1. Hf3ZrC2 (Pm), -1% uniaxial strain along [010]: PBEsol electronic DOS in a window of about ±0.2 eV centered on the Fermi energy 0.503 states/eV per atom, strain-induced change in total energy 1.435 meV/atom, uniaxial stress σ (positive in tension) -2.768 GPa
2. MgSn3N4 (#221): WC electronic DOS in a window of about ±0.2 eV centered on the Fermi energy 0.203 states/eV per atom